Simulation summary

Calculations on Ga on Si's site next to interstitial Ni in diamond cubic Si [Fd-3m] (in its lowest form at each charge) with DD-r2SCAN yield a lowest eigenvalue of the elastic dipole tensor in charge state 0 (positive for lattice expansion) of 1.8 eV, a middle principal value of the elastic dipole tensor P_ij at q = 0 (positive = expands the crystal) of 5.9 eV and a maximum eigenvalue of the elastic dipole tensor P_ij for q = 0 (positive = expansive) of 9.1 eV. Calculations on F on O's site next to N on O's site in ZrSiO4 [I41/amd] (in its lowest form at each charge) with DD-r2SCAN (remark: not checked against measurements) yield a lowest eigenvalue of the elastic dipole tensor in charge state 0 (positive for lattice expansion) of 2.0 eV, a middle principal value of the elastic dipole tensor P_ij at q = 0 (positive = expands the crystal) of 2.9 eV and a maximum eigenvalue of the elastic dipole tensor P_ij for q = 0 (positive = expansive) of 9.3 eV. Calculations on the (V_In + Mg_In) complex in cubic In2O3 (global-minimum configuration found for each charge state) with HSE06 hybrid DFT (remark: the supercell may bias an open shell's anisotropy; not checked against measurements) yield a lowest eigenvalue of the elastic dipole tensor in charge state 0 (positive for lattice expansion) of -1.4 eV, a middle principal value of the elastic dipole tensor P_ij at q = 0 (positive = expands the crystal) of -0.6 eV and a maximum eigenvalue of the elastic dipole tensor P_ij for q = 0 (positive = expansive) of 4.7 eV. Calculations on Ta_Ga in CuAu-I ordered GaInAs2 (ordered alloy, lowest-energy configuration for each charge state) with HSE06 hybrid DFT (remark: not checked against measurements) yield a lowest principal value of the force dipole tensor at defect charge q = +1, Fermi level at the top of the valence band (positive when it dilates the crystal) of 0.1 eV, a middle eigenvalue of the elastic dipole tensor, charge state +1, E_F at the valence band maximum (positive for lattice expansion) of 4.6 eV and a P_max(q = +1, E_F = E_VBM), largest eigenvalue of the elastic dipole tensor (positive = expansion) of 4.6 eV. With r2SCAN meta-GGA, we obtain for the (S_N + F_N) complex in wurtzite GaN [P6_3mc, no. 186] (global-minimum configuration found for each charge state) (remark: not checked against measurements) a lowest principal value of the force dipole tensor at defect charge q = +1, Fermi level at the top of the valence band (positive when it dilates the crystal) of 14.8 eV, a middle eigenvalue of the elastic dipole tensor, charge state +1, E_F at the valence band maximum (positive for lattice expansion) of 23.4 eV and a P_max(q = +1, E_F = E_VBM), largest eigenvalue of the elastic dipole tensor (positive = expansion) of 30.3 eV. With DD-r2SCAN, we obtain for the (H_i + Zr_La) complex in hexagonal La2O3 [P-3m1, no. 164] (global-minimum configuration found for each charge state) (remark: not checked against measurements) a lowest principal value of the force dipole tensor at defect charge q = +2, Fermi level at the top of the valence band (positive when it dilates the crystal) of -4.3 eV, a middle eigenvalue of the elastic dipole tensor, charge state +2, E_F at the valence band maximum (positive for lattice expansion) of -0.5 eV and a P_max(q = +2, E_F = E_VBM), largest eigenvalue of the elastic dipole tensor (positive = expansion) of 4.6 eV. Calculations on the (V_N + C_N) complex in sinoite (Si2N2O) (global-minimum configuration found for each charge state) with HSE06 hybrid DFT (remark: the pair may not be bound; not checked against measurements) yield a lowest principal value of the force dipole tensor at defect charge q = -2, Fermi level at the top of the valence band (positive when it dilates the crystal) of -9.6 eV, a middle eigenvalue of the elastic dipole tensor, charge state -2, E_F at the valence band maximum (positive for lattice expansion) of 8.1 eV and a P_max(q = -2, E_F = E_VBM), largest eigenvalue of the elastic dipole tensor (positive = expansion) of 25.2 eV. Calculations on the (Mg_Si + Mg_Si) complex in alpha-quartz SiO2 (global-minimum configuration found for each charge state) with HSE06 hybrid DFT (remark: depends on the cell's size; not checked against measurements) yield a lowest eigenvalue of the elastic dipole tensor in charge state 0 (positive for lattice expansion) of -1.8 eV, a middle principal value of the elastic dipole tensor P_ij at q = 0 (positive = expands the crystal) of 2.7 eV and a maximum eigenvalue of the elastic dipole tensor P_ij for q = 0 (positive = expansive) of 11.8 eV. Calculations on the (Sc_Si + P_Si) complex in 4H-SiC (global-minimum configuration found for each charge state) with r2SCAN meta-GGA (remark: not checked against measurements) yield a lowest eigenvalue of the elastic dipole tensor in charge state 0 (positive for lattice expansion) of 4.9 eV, a middle principal value of the elastic dipole tensor P_ij at q = 0 (positive = expands the crystal) of 10.5 eV and a maximum eigenvalue of the elastic dipole tensor P_ij for q = 0 (positive = expansive) of 14.3 eV. Calculations on Ca on Ga's site next to Mg on Ga's site in β-Ga2O3 [C2/m] (in its lowest form at each charge) with HSE06 hybrid DFT (remark: the pair may not be bound; the supercell may bias an open shell's anisotropy; not checked against measurements) yield a lowest principal value of the force dipole tensor at defect charge q = -1, Fermi level at the top of the valence band (positive when it dilates the crystal) of 16.9 eV, a middle eigenvalue of the elastic dipole tensor, charge state -1, E_F at the valence band maximum (positive for lattice expansion) of 18.5 eV and a P_max(q = -1, E_F = E_VBM), largest eigenvalue of the elastic dipole tensor (positive = expansion) of 22.6 eV. Calculations on the (H_i + La_Zr) complex in baddeleyite (ZrO2) (global-minimum configuration found for each charge state) with r2SCAN meta-GGA (remark: not checked against measurements) yield a lowest principal value of the force dipole tensor at defect charge q = -2, Fermi level at the top of the valence band (positive when it dilates the crystal) of 14.6 eV, a middle eigenvalue of the elastic dipole tensor, charge state -2, E_F at the valence band maximum (positive for lattice expansion) of 17.1 eV and a P_max(q = -2, E_F = E_VBM), largest eigenvalue of the elastic dipole tensor (positive = expansion) of 25.7 eV. With DFT (PBEsol), we obtain for the (V_Ni + Ta_Ni) complex in Ni [Fm-3m, no. 225] (in the most stable geometry along its diffusion pathway) (remark: the same calculation in RPBE missed its lab check) a P_min, lowest principal value of the elastic dipole tensor P_ij (P > 0 for expansion) of 0.1 eV, a middle principal value of the elastic dipole tensor P_ij (positive = expands the crystal) of 3.7 eV and a maximum eigenvalue of the elastic dipole tensor P_ij (positive = expansive) of 4.7 eV.